First-principles data

- Na4Hg3O4 (space group P4/mmm): hybrid DFT (HSE06) calculated smallest valence-to-conduction band separation at the same k-point 1.48 eV